## GaAl2P2N (Imm2)
DFT (r2SCAN) results
energy of formation: -0.61 eV per atom